* tetragonal BaSr2Zn (P4mm): PET-OMAD-S (machine-learned potential) bulk modulus 15 GPa